Calculated properties

LuSc3(BO3)4 (R32) by r²SCAN → mean atomic volume 10.7 Å^3/atom
LaAuIn (P-62m) by r²SCAN → crystal density 9.80 g/cm3, energy above the lowest-energy combination of other phases -44 meV/atom, cohesive energy 4.12 eV per atom, D(E_F) 0.44 per eV per atom
Na4CuF5 (R-3m) by GGA-PBEsol → crystal density 3.18 g/cm3
Sr2RhOsO6 (I4/m) by HSE → calculated direct gap E_g^dir 1.27 eV